Simulation summary

Cs4BiNbCl12 (P-3m1) / DFT-HSE06 / theoretical smallest direct gap 1.683 eV
ordered Ga0.75Al0.25As (Cm), +4.5% uniaxial strain parallel to [001] / DFT-PBEsol / theoretical smallest direct gap 0.442 eV [experiment: Ga0.75Al0.25As (alloy, F-43m): band gap = 1.81 eV (film, 300 K, direct, reflectivity)]
Br7ClTaY (P1), -2.4% isotropic strain within the (100) plane / DFT-HSE06 / theoretical smallest direct gap 2.506 eV
gold(I) iodide (AuI) (F-43m) / DFT-HSE06 / theoretical smallest direct gap 0.231 eV